Simulation summary

formula; space group; theory; result
tantalum nickel germanide (TaNiGe); P4/nmm; r²SCAN; "mean atoms-in-molecules (AIM) charge on Ta 1.04 e; mean atoms-in-molecules (AIM) charge on Ni -0.23 e; mean atoms-in-molecules (AIM) charge on Ge -0.81 e"
zinc nickel fluoride (ZnNiF₆); R-3; r²SCAN+U; "mean atoms-in-molecules (AIM) charge on Zn 1.61 e; mean atoms-in-molecules (AIM) charge on Ni 1.90 e; mean atoms-in-molecules (AIM) charge on F -0.59 e"
C₁₁H₁₂Cl₂N₆O; P-1; r²SCAN+rVV10; "mean atoms-in-molecules (AIM) charge on C 0.47 e; mean atoms-in-molecules (AIM) charge on H 0.27 e; mean atoms-in-molecules (AIM) charge on O -1.28 e; mean atoms-in-molecules (AIM) charge on N -1.12 e; mean atoms-in-molecules (AIM) charge on Cl -0.22 e"
Zr-Co-Ni compound Zr₄Co₃Ni; Pmm2; r²SCAN; "mean atoms-in-molecules (AIM) charge on Zr 1.37 e; mean atoms-in-molecules (AIM) charge on Co -1.38 e; mean atoms-in-molecules (AIM) charge on Ni -1.35 e"
strontium gold germanide (Sr₃Au₂Ge₂); C2/m; r²SCAN; "mean atoms-in-molecules (AIM) charge on Sr 1.38 e; mean atoms-in-molecules (AIM) charge on Au -0.97 e; mean atoms-in-molecules (AIM) charge on Ge -1.11 e"
Ca2IrAgC; P4/mmm; r²SCAN; "mean atoms-in-molecules (AIM) charge on Ca 1.42 e; mean atoms-in-molecules (AIM) charge on Ir -0.65 e; mean atoms-in-molecules (AIM) charge on Ag -0.90 e; mean atoms-in-molecules (AIM) charge on C -1.28 e"
C13H14N2O4; P21; r²SCAN+rVV10; "mean atoms-in-molecules (AIM) charge on C 0.44 e; mean atoms-in-molecules (AIM) charge on H 0.13 e; mean atoms-in-molecules (AIM) charge on O -1.23 e; mean atoms-in-molecules (AIM) charge on N -1.30 e"
C₂₁H₁₃NOS₂; P-1; r²SCAN+rVV10; "mean atoms-in-molecules (AIM) charge on C 0.06 e; mean atoms-in-molecules (AIM) charge on H 0.07 e; mean atoms-in-molecules (AIM) charge on O -1.19 e; mean atoms-in-molecules (AIM) charge on N -1.33 e; mean atoms-in-molecules (AIM) charge on S 0.12 e"
hafnium nickel germanide (Hf₃Ni₂Ge₃); Cmcm; r²SCAN; "mean atoms-in-molecules (AIM) charge on Hf 1.47 e; mean atoms-in-molecules (AIM) charge on Ni -0.66 e; mean atoms-in-molecules (AIM) charge on Ge -1.03 e"
C16H12Br2CuN4; P-1; r²SCAN+rVV10; "mean atoms-in-molecules (AIM) charge on Cu 1.02 e; mean atoms-in-molecules (AIM) charge on C 0.21 e; mean atoms-in-molecules (AIM) charge on N -1.10 e; mean atoms-in-molecules (AIM) charge on H 0.10 e; mean atoms-in-molecules (AIM) charge on Br -0.64 e"
Nb-V-Mo compound NbV₆Mo₃; P2₁/m; r²SCAN; "mean atoms-in-molecules (AIM) charge on Nb -0.14 e; mean atoms-in-molecules (AIM) charge on V 0.42 e; mean atoms-in-molecules (AIM) charge on Mo -0.80 e"
CmAsO₃; P2₁/m; r²SCAN; "average QTAIM charge on Cm 2.20 e; mean atoms-in-molecules (AIM) charge on As 1.71 e; mean atoms-in-molecules (AIM) charge on O -1.30 e"
C₁₃H₁₀Br₂N₂; C2/c; r²SCAN+rVV10; "mean atoms-in-molecules (AIM) charge on C 0.17 e; mean atoms-in-molecules (AIM) charge on H 0.06 e; mean atoms-in-molecules (AIM) charge on N -1.27 e; mean atoms-in-molecules (AIM) charge on Br -0.14 e"
Ce₂AtBr₅; Pm; r²SCAN+U; "mean atoms-in-molecules (AIM) charge on Ce 1.97 e; mean atoms-in-molecules (AIM) charge on At -0.54 e; mean atoms-in-molecules (AIM) charge on Br -0.68 e"
K2WOCl5; I4mm; r²SCAN+U+rVV10; "mean atoms-in-molecules (AIM) charge on K 0.89 e; mean atoms-in-molecules (AIM) charge on W 2.46 e; mean atoms-in-molecules (AIM) charge on O -0.92 e; mean atoms-in-molecules (AIM) charge on Cl -0.66 e"
Hf-Rh compound Hf₃Rh₄; R-3; r²SCAN; "mean atoms-in-molecules (AIM) charge on Hf 1.69 e; mean atoms-in-molecules (AIM) charge on Rh -1.27 e"
lithium lead rhodium oxide (Li₂PbRh₂O₆); C2/m; r²SCAN; "mean atoms-in-molecules (AIM) charge on Li 0.91 e; mean atoms-in-molecules (AIM) charge on Pb 1.93 e; mean atoms-in-molecules (AIM) charge on Rh 1.32 e; mean atoms-in-molecules (AIM) charge on O -1.07 e"
La₆Pt₂AsSe₃; C2/m; r²SCAN+rVV10; "mean atoms-in-molecules (AIM) charge on La 1.61 e; mean atoms-in-molecules (AIM) charge on Pt -1.86 e; mean atoms-in-molecules (AIM) charge on As -1.74 e; mean atoms-in-molecules (AIM) charge on Se -1.40 e"
La-Co-Sn compound La₃Co₂Sn₃; C2/m; r²SCAN; "mean atoms-in-molecules (AIM) charge on La 1.28 e; mean atoms-in-molecules (AIM) charge on Co -0.72 e; mean atoms-in-molecules (AIM) charge on Sn -0.80 e"
Ta₄S₉Br₈; I4mm; r²SCAN+rVV10; "mean atoms-in-molecules (AIM) charge on Ta 2.08 e; mean atoms-in-molecules (AIM) charge on S -0.50 e; mean atoms-in-molecules (AIM) charge on Br -0.48 e"
samarium nickel silicide (SmNiSi₃); Cmmm; r²SCAN; "mean atoms-in-molecules (AIM) charge on Sm 1.49 e; mean atoms-in-molecules (AIM) charge on Ni -0.88 e; mean atoms-in-molecules (AIM) charge on Si -0.20 e"
silver iron sulfide (AgFe₂S₃); P2₁/c; r²SCAN; "mean atoms-in-molecules (AIM) charge on Ag 0.49 e; mean atoms-in-molecules (AIM) charge on Fe 1.09 e; mean atoms-in-molecules (AIM) charge on S -0.89 e"
Mg-In-Al compound Mg₉In₂Al; P4/mmm; r²SCAN; "mean atoms-in-molecules (AIM) charge on Mg 1.16 e; mean atoms-in-molecules (AIM) charge on In -3.27 e; mean atoms-in-molecules (AIM) charge on Al -3.88 e"
Zn5Ga2Al; Pbam; r²SCAN; "mean atoms-in-molecules (AIM) charge on Zn -0.04 e; mean atoms-in-molecules (AIM) charge on Ga -0.29 e; mean atoms-in-molecules (AIM) charge on Al 0.76 e"